Simulation summary

formula, symmetry, case, functional, remark, result
HfO2, P42/nmc, Sr on Hf's site, DD-RSH-CAM, this charge state isn't settled, "r_min(Sr–O), charge state q = 0 2.34 Å; off-center displacement of Sr (charge state 0) 0.09 Å; r_min(Sr–O), charge state q = -2 2.37 Å; off-center displacement of Sr (charge state -2) 0.03 Å"
ZrSiO4, I41/amd, Sr on Si's site, HSE06, this charge state isn't settled, "r_min(Sr–O), charge state q = +4 2.37 Å; off-center displacement of Sr (charge state +4) 1.08 Å; r_min(Sr–O), charge state q = +3 2.30 Å; off-center displacement of Sr (charge state +3) 0.96 Å; r_min(Sr–O), charge state q = +1 2.26 Å; off-center displacement of Sr (charge state +1) 0.81 Å"
rhombohedral BaTiO3, R3m, Sr on Ti's site, r2SCAN, -, "r_min(Sr–O), charge state q = 0 2.28 Å; off-center displacement of Sr (charge state 0) 0.30 Å"